Mg3PtAl3Ge2 [P-62m]
functional: DFT-LDA
mean density of states in a window of roughly ±0.2 eV centred on E$_F$: 0.208 states/eV per atom

Be$_7$FeCu$_8$ [Fd-3m, No. 227], dopants far apart
functional: HSE06 hybrid DFT
remark: doubtful: it includes the strain energy of another functional's geometry
pair interaction energy (negative = attractive): 0.176 eV

Sc$_4$Al$_3$N$_7$ [Cm, No. 8], C incorporated on the N sublattice (C$_{N}$) (site 4 of 7), site fraction 1/21
functional: r2SCAN meta-GGA
energy of substitution: 4.31 eV

Ti$_3$W$_5$ [C2/m, No. 12]
functional: r²SCAN+SOC
mean density of states in a window of roughly ±0.4 eV centred on E$_F$: 0.920 states/eV per atom

Cr$_3$N [P312, No. 149], neutral Cr-on-N antisite defect (Cr$_{N}$), 24-atom simulation cell
functional: rev-vdW-DF2
mean density of states in a window of roughly ±0.4 eV centred on E$_F$: 0.981 states/eV per atom

Cs$_2$SnZn$_2$Te$_4$ [P-1, No. 2], neutral vacant Cs site (Va$_{Cs}$), 27-atom simulation cell
functional: DFT (PBEsol)
mean radial shift ⟨Δr⟩ of the defect's first neighbours (negative if inward): -0.024 angstrom
maximum change in position of a host atom: 0.140 angstrom

BeZn$_2$STe$_2$ (10-10) [P6$_3$mc, No. 186], 10.4 Å thick
functional: HSE12+SOC
computed direct gap E$_g$,dir: 2.479 eV

PdPt11Te6 [P1], far pair
functional: r2SCAN meta-GGA
remark: doubtful: the cells may differ in a second way, such as a distortion that only some of them made, so their differences needn't come from the stated change
pair interaction energy (negative = attractive): -0.008 eV

Sr$_2$Ag$_6$In [P-3m1, No. 164]
functional: PET-OMAD-S (machine-learned potential)
softest optical mode frequency at q = 0 (negative if unstable): 62.44 1/cm

ScTi$_5$N$_6$ [C2/m, No. 12], neutral vacant N site (Va$_{N}$) (site 1 of 2), 36-site supercell, all Δμ = 0 relative to the elemental phases
functional: DFT-LDA
remark: doubtful: it includes the strain energy of another functional's geometry
defect formation enthalpy ΔH$_f$: 3.54 eV

Sr$_2$Ni$_2$As$_2$N (010) [C2/m, No. 12], 7.9 Å thick
functional: DFT (PBEsol)
work function: 3.82 eV

B$_3$PAsSb (010) [Cm, No. 8], 8.5 Å thick
functional: DFT-LDA
remark: doubtful: it includes the strain energy of another functional's geometry
γ$_{surf}$: 1.69 J/m^2

Ca$_5$Bi$_3$O$_{12}$ [P-62m, No. 189], neutral native Bi interstitial (Bi$_{i}$), 40-atom simulation cell
functional: r2SCAN meta-GGA
mean density of states in a window of roughly ±0.4 eV centred on E$_F$: 0.154 states/eV per atom

YNiAlGa [Cmc2$_1$, No. 36]
functional: DFT-LDA
remark: doubtful: it includes the strain energy of another functional's geometry
formation energy: -0.69 eV/atom

Ge$_2$MnSe$_4$ [R-3m, No. 166]
functional: r²SCAN+rVV10
mean density of states in a window of roughly ±0.4 eV centred on E$_F$: 0.340 states/eV per atom
near-E$_F$ spin polarization: 42.47 %
largest on-site spin moment: 3.938 μ_B

HfTi$_2$C$_2$N [P3m1, No. 156], neutral N-on-C antisite defect (N$_{C}$) (next to 6 Ti), 54-atom simulation cell
functional: r²SCAN+rVV10+SOC
mean density of states in a window of roughly ±0.4 eV centred on E$_F$: 0.225 states/eV per atom